Relaxed structures from a DFT study of Au on Mg's site in MgO (Fm-3m)

They can include metastable forms, forms that only their symmetry keeps from distorting, and reference structures, such as a clean host or a free molecule. Many lattices were held, and may come from another functional. Learned potentials proposed many of the starting structures, and made any amorphous part.

A supercell with the defect (1 Au, 79 Mg and 80 O atoms, charge +3), relaxed in r2SCAN:
160
Lattice="4.2038 8.4076 -8.4076 8.4076 8.4076 4.2038 8.4076 -8.4076 4.2038" pbc="T T T"
O 6.285 6.324 -6.327
Mg 4.203 6.241 -6.243
Mg 6.367 8.408 -6.245
O 8.412 2.083 -4.205
Mg 10.447 2.166 -4.205
O 2.102 4.204 -4.204
Mg 4.201 4.192 -4.191
O 6.298 4.206 -4.208
Mg 8.394 4.215 -4.206
O 10.529 4.2 -4.206
O 4.203 6.324 -4.208
Mg 6.308 6.299 -4.194
O 8.402 6.307 -4.215
Mg 10.504 6.321 -4.207
O 6.281 8.408 -4.214
Mg 8.418 8.408 -4.202
O 10.504 8.408 -4.212
O 8.402 10.508 -4.215
Mg 10.504 10.494 -4.207
O 10.529 12.615 -4.206
O 12.61 0 -2.182
Mg 6.306 0 -2.102
O 8.418 0 -2.127
O 2.081 2.083 -2.081
Mg 4.214 2.108 -2.104
O 6.306 2.1 -2.102
Mg 8.398 2.108 -2.1
O 10.53 2.083 -2.123
O 14.692 2.083 -2.123
O 4.199 4.202 -2.094
Mg 6.306 4.204 -2.102
O 8.412 4.202 -2.11
Mg 10.504 4.217 -2.099
O 12.609 4.2 -2.121
Mg 14.716 4.217 -2.096
O 6.306 6.308 -2.102
Mg 8.407 6.299 -2.119
O 10.505 6.307 -2.105
Mg 12.608 6.321 -2.097
O 14.71 6.307 -2.098
Mg 16.803 6.301 -2.105
Mg 6.306 8.408 -2.102
O 8.403 8.408 -2.127
Mg 10.515 8.408 -2.119
O 12.603 8.408 -2.096
Mg 14.696 8.408 -2.107
O 16.822 8.408 -2.078
Mg 8.407 10.516 -2.119
O 10.505 10.508 -2.105
Mg 12.608 10.494 -2.097
O 14.71 10.508 -2.097
Mg 16.803 10.515 -2.105
Mg 10.504 12.598 -2.099
O 12.609 12.615 -2.121
Mg 14.716 12.598 -2.096
Mg 10.449 0 -2.041
Mg 12.61 2.166 -2.039
Mg 8.41 8.408 -0.108
Mg 6.322 -2.108 0
O 8.419 -2.1 -0.006
Mg 10.506 -2.107 0.012
Au 0 0 0
O 2.021 0 0.001
Mg 4.312 0 0.002
O 6.331 0 -0.004
Mg 8.405 0 0.01
O 10.534 0 -0.007
O 4.199 2.083 0.001
Mg 6.322 2.109 0
O 8.419 2.1 -0.006
Mg 10.506 2.107 0.012
O 12.611 2.083 -0.005
Mg 14.716 2.108 0.01
Mg 2.164 2.166 0.001
Mg 4.217 4.215 0.002
O 6.313 4.206 0.004
Mg 8.41 4.192 -0.013
O 10.509 4.204 0
Mg 12.609 4.215 0.013
O 14.706 4.202 -0.004
Mg 16.802 4.192 -0.002
Mg 18.854 6.241 -0.001
Mg 6.303 6.299 -0.01
O 8.408 6.324 0.004
Mg 10.513 6.3 -0.012
O 12.6 6.307 0.006
Mg 14.697 6.299 0
O 16.82 6.324 -0.001
O 10.485 8.408 0.007
Mg 12.614 8.408 -0.01
O 14.688 8.408 0.004
Mg 16.707 8.408 -0.002
O 18.998 8.407 -0.001
Mg 10.513 10.515 -0.012
O 12.6 10.508 0.006
Mg 14.697 10.516 0
Mg 12.609 0 0.108
Mg 8.409 6.241 2.039
Mg 10.57 8.408 2.041
O 4.204 -4.204 2.102
Mg 6.303 -4.19 2.096
O 8.41 -4.208 2.121
Mg 10.515 -4.19 2.099
Mg 4.216 -2.107 2.105
O 6.309 -2.101 2.098
Mg 8.411 -2.086 2.097
O 10.514 -2.101 2.105
Mg 12.612 -2.108 2.119
O 4.197 0 2.078
Mg 6.323 0 2.107
O 8.416 0 2.096
Mg 10.504 0 2.119
O 12.616 0 2.127
Mg 4.216 2.107 2.105
O 6.309 2.101 2.097
Mg 8.411 2.086 2.097
O 10.514 2.101 2.105
Mg 12.612 2.108 2.119
O 14.713 2.1 2.102
O 4.204 4.204 2.102
Mg 6.303 4.19 2.096
O 8.41 4.208 2.121
Mg 10.515 4.19 2.099
O 12.607 4.206 2.11
Mg 14.713 4.204 2.102
O 16.82 4.206 2.094
O 6.327 6.324 2.123
O 10.489 6.324 2.123
Mg 12.621 6.299 2.1
O 14.713 6.307 2.102
Mg 16.805 6.299 2.104
O 18.938 6.324 2.081
O 12.601 8.408 2.127
O 8.409 8.407 2.183
O 8.407 -6.386 4.204
O 10.49 -4.208 4.206
Mg 8.408 -4.093 4.204
O 8.408 -2.08 4.204
Mg 10.515 -2.086 4.207
O 12.617 -2.1 4.215
Mg 8.408 0 4.204
O 10.515 0 4.212
Mg 12.601 0 4.202
O 14.738 0 4.214
O 8.408 2.08 4.204
Mg 10.515 2.086 4.207
O 12.617 2.1 4.215
Mg 14.711 2.108 4.194
O 16.816 2.083 4.208
Mg 8.407 4.093 4.204
O 10.49 4.208 4.206
Mg 12.624 4.192 4.206
O 14.721 4.202 4.208
Mg 16.818 4.215 4.191
Mg 10.572 6.241 4.205
O 12.607 6.324 4.205
O 8.408 6.385 4.204
Mg 14.652 0 6.245
Mg 16.816 2.166 6.243
O 14.734 2.083 6.327
